First-principles data

transition-state theory on ωB97M(2)//ωB97M-V predicts that the gas-phase reaction AsH2Br → AsH + HBr (remark: not checked against measurements; the products need a change of spin) has a log10[k∞(200 °C)/s⁻¹] of -12.5, a log10[k∞(300 °C)/s⁻¹] of -7.8 and a log10[k∞(400 °C)/s⁻¹] of -4.5.
transition-state theory on r²SCAN-D4//PBE0-D3(BJ) gives the gas-phase reaction Hf(nBu)(NMe2)3 → HfH(NMe2)3 + C4H8 (C4H8: 1-butene) (remark: not checked against measurements) a log10[k∞(200 °C)/s⁻¹] of -1.4, a log10[k∞(300 °C)/s⁻¹] of 1.1 and a log10[k∞(400 °C)/s⁻¹] of 2.8.
transition-state theory on CCSD(T)//PBE0-D3(BJ) gives the gas-phase reaction Pb(OMe)4 → PbH(OMe)3 + HCHO (remark: not checked against measurements) a log10[k∞(200 °C)/s⁻¹] of -8.4, a log10[k∞(300 °C)/s⁻¹] of -4.6 and a log10[k∞(400 °C)/s⁻¹] of -1.9.
transition-state theory on CCSD(T)//PBE0-D3(BJ) predicts that the gas-phase reaction Ti(tBu)(OMe)3 → TiH(OMe)3 + Me2C=CH2 (remark: not checked against measurements) has a log10[k∞(200 °C)/s⁻¹] of -4.6, a log10[k∞(300 °C)/s⁻¹] of -1.4 and a log10[k∞(400 °C)/s⁻¹] of 0.8.
transition-state theory on ωB97M(2)//PBE0-D3(BJ) gives the gas-phase reaction TeHEt → TeH2 + C2H4 (remark: not checked against measurements) a log10[k∞(200 °C)/s⁻¹] of -10.8, a log10[k∞(300 °C)/s⁻¹] of -6.4 and a log10[k∞(400 °C)/s⁻¹] of -3.3.
transition-state theory on CCSD(T)//PBE0-D3(BJ) predicts that the gas-phase reaction GeH3(vinyl) → GeH2 + C2H4 (remark: not checked against measurements) has a log10[k∞(200 °C)/s⁻¹] of -12.8, a log10[k∞(300 °C)/s⁻¹] of -8.1 and a log10[k∞(400 °C)/s⁻¹] of -4.9.
transition-state theory on ωB97M-V//PBE0-D3(BJ) gives the gas-phase reaction Ga(iPr)Cl2 → GaHCl2 + propene (remark: not checked against measurements) a log10[k∞(200 °C)/s⁻¹] of -9.0, a log10[k∞(300 °C)/s⁻¹] of -5.2 and a log10[k∞(400 °C)/s⁻¹] of -2.4.
transition-state theory on r²SCAN-D4//PBE0-D3(BJ) gives the gas-phase reaction GeCl3(NEtMe) → GeHCl3 + MeN=CHMe (remark: not checked against measurements) a log10[k∞(200 °C)/s⁻¹] of -14.9, a log10[k∞(300 °C)/s⁻¹] of -10.0 and a log10[k∞(400 °C)/s⁻¹] of -6.5.
transition-state theory on CCSD(T)//PBE0-D3(BJ) predicts that the gas-phase reaction GaCl2(NEtMe) → GaHCl2 + MeN=CHMe (remark: not checked against measurements) has a log10[k∞(200 °C)/s⁻¹] of -5.8, a log10[k∞(300 °C)/s⁻¹] of -2.5 and a log10[k∞(400 °C)/s⁻¹] of -0.1.
transition-state theory on PBE0-D3(BJ) predicts that the gas-phase reaction InCl2(NiPr2) → InCl2(NHiPr) + propene (remark: not checked against measurements) has a log10[k∞(200 °C)/s⁻¹] of -14.5, a log10[k∞(300 °C)/s⁻¹] of -9.7 and a log10[k∞(400 °C)/s⁻¹] of -6.2.
transition-state theory on CCSD(T)//PBE0-D3(BJ) gives the gas-phase reaction AlMe2(O2CH) → AlHMe2 + CO2 (remark: not checked against measurements) a log10[k∞(200 °C)/s⁻¹] of -7.5, a log10[k∞(300 °C)/s⁻¹] of -3.8 and a log10[k∞(400 °C)/s⁻¹] of -1.2.
transition-state theory on ωB97M(2)//PBE0-D3(BJ) predicts that the gas-phase reaction NiHBr → Ni + HBr (remark: not checked against measurements; the saddle lies below the separated products; a ground state's spin is unsure; the program warned about an electronic state) has a log10[k∞(200 °C)/s⁻¹] of -7.2, a log10[k∞(300 °C)/s⁻¹] of -3.3 and a log10[k∞(400 °C)/s⁻¹] of -0.7.
transition-state theory on PBE0-D3(BJ) gives the gas-phase reaction Ta(NtBu)(OiPr)3 → Ta(NtBu)H(OiPr)2 + Me2CO (remark: not checked against measurements; the saddle lies below the separated products) a log10[k∞(200 °C)/s⁻¹] of -7.6, a log10[k∞(300 °C)/s⁻¹] of -3.8 and a log10[k∞(400 °C)/s⁻¹] of -1.2.
transition-state theory on ωB97M(2)//PBE0-D3(BJ) gives the gas-phase reaction AsH2(iBu) → AsH + isobutane (remark: not checked against measurements; the products need a change of spin) a log10[k∞(200 °C)/s⁻¹] of -9.1, a log10[k∞(300 °C)/s⁻¹] of -5.2 and a log10[k∞(400 °C)/s⁻¹] of -2.5.
transition-state theory on PBE0-D3(BJ) predicts that the gas-phase reaction SnH3(iBu) → SnH2 + isobutane (remark: not checked against measurements) has a log10[k∞(200 °C)/s⁻¹] of -10.6, a log10[k∞(300 °C)/s⁻¹] of -6.4 and a log10[k∞(400 °C)/s⁻¹] of -3.5.
transition-state theory on r²SCAN-D4//PBE0-D3(BJ) gives the gas-phase reaction ZnH(NMe2) → Zn + HNMe2 (remark: not checked against measurements) a log10[k∞(200 °C)/s⁻¹] of -10.9, a log10[k∞(300 °C)/s⁻¹] of -6.6 and a log10[k∞(400 °C)/s⁻¹] of -3.6.
transition-state theory on ωB97M-V//PBE0-D3(BJ) predicts that the gas-phase reaction ZnH(NHtBu) → Zn + tBuNH2 (remark: not checked against measurements; spin-contaminated) has a log10[k∞(200 °C)/s⁻¹] of -16.9, a log10[k∞(300 °C)/s⁻¹] of -11.6 and a log10[k∞(400 °C)/s⁻¹] of -7.9.
transition-state theory on r²SCAN-D4//PBE0-D3(BJ) gives the gas-phase reaction InCl2(NMe2) → InHCl2 + MeN=CH2 (remark: not checked against measurements) a log10[k∞(200 °C)/s⁻¹] of -3.4, a log10[k∞(300 °C)/s⁻¹] of -0.4 and a log10[k∞(400 °C)/s⁻¹] of 1.7.
transition-state theory on CCSD(T)//PBE0-D3(BJ) predicts that the gas-phase reaction Cd(NEtMe)2 → CdH(NEtMe) + MeN=CHMe (remark: not checked against measurements) has a log10[k∞(200 °C)/s⁻¹] of -6.1, a log10[k∞(300 °C)/s⁻¹] of -2.7 and a log10[k∞(400 °C)/s⁻¹] of -0.3.
transition-state theory on ωB97M(2)//PBE0-D3(BJ) gives the gas-phase reaction BH2(NMe2) → BH + HNMe2 (remark: not checked against measurements; the saddle lies below the separated products; the program warned about an electronic state) a log10[k∞(200 °C)/s⁻¹] of -39.0, a log10[k∞(300 °C)/s⁻¹] of -29.1 and a log10[k∞(400 °C)/s⁻¹] of -22.1.
transition-state theory on PBE0-D3(BJ) predicts that the gas-phase reaction GaH3 → GaH + H2 (remark: not checked against measurements) has a log10[k∞(200 °C)/s⁻¹] of -11.1, a log10[k∞(300 °C)/s⁻¹] of -6.6 and a log10[k∞(400 °C)/s⁻¹] of -3.5.
transition-state theory on CCSD(T)//PBE0-D3(BJ) gives the gas-phase reaction TeH(CF3) → Te + CHF3 (remark: not checked against measurements; the products need a change of spin) a log10[k∞(200 °C)/s⁻¹] of -9.6, a log10[k∞(300 °C)/s⁻¹] of -5.7 and a log10[k∞(400 °C)/s⁻¹] of -2.9.
transition-state theory on r²SCAN-D4//PBE0-D3(BJ) predicts that the gas-phase reaction AsH2(NEtMe) → AsH2(NHMe) + C2H4 (remark: not checked against measurements) has a log10[k∞(200 °C)/s⁻¹] of -15.0, a log10[k∞(300 °C)/s⁻¹] of -10.0 and a log10[k∞(400 °C)/s⁻¹] of -6.5.
transition-state theory on CCSD(T)//PBE0-D3(BJ) gives the gas-phase reaction Lu(OiPr)3 → Lu(OH)(OiPr)2 + propene (remark: not checked against measurements) a log10[k∞(200 °C)/s⁻¹] of -18.4, a log10[k∞(300 °C)/s⁻¹] of -13.0 and a log10[k∞(400 °C)/s⁻¹] of -9.1.